Calculated properties

Ti-substituted Pca2₁ HfO2, 12.5% of cation sites (epitaxial constraint: polar phase (001), biaxial strain +2%, orientation of lowest energy for this phase, 1 SQS, Hf28Ti4O64) was studied in DFT (LDA) (remark: not checked against measurements), where its shortest pseudocubic lattice parameter equals 4.885 Å, its intermediate edge length of the pseudocubic cell equals 5.036 Å and its longest cell edge in the pseudocubic setting equals 5.259 Å.
An O atom (bonded to 2 Si at 1.59 to 1.70 Å with an angle of 163°; 2.4 Å from the defect's centre; 0.4 Å into the Si0.75Ge0.25 from the interface) at a Ge vacancy (charge -1; spin moment 1 μB; 2.1 Å into the Si0.75Ge0.25 from the interface) in a stack of SiO2-capped Si0.75Ge0.25(001) pseudomorphically strained to silicon was studied in HSE06 ΔSCF (remark: atoms' shifts narrowly missed their lab check; one small model of the interface; the alloy is an ordered stand-in; the mean of any spin-split line), where its O 1s binding energy shift with respect to the same atom without the defect equals -1.20 eV.